monoclinic C14H11Cl2N [P21] | r²SCAN+rVV10 | distance to the convex hull 238 meV/atom | E_coh 5.07 eV atom⁻¹ | ρ_calc 1.52 g/cc
Na3Yb2CrO6 [C2/m] | r²SCAN+U | electron effective mass along [100] 18 m_e | effective electron mass in the b direction 18 m_e
Pt2AuGe4 [C2/m] | r2SCAN | volume-normalised absorption cross-section of a small spherical particle in water over 400–700 nm 14 μm²/μm³ | volume-normalised absorption cross-section of a small spherical particle in water over 700–1350 nm 3.9 μm²/μm³
AgAu3Zn4 [R-3m] | r2SCAN | ρλ along the worst axis 10.4 ×10⁻¹⁶ Ω m²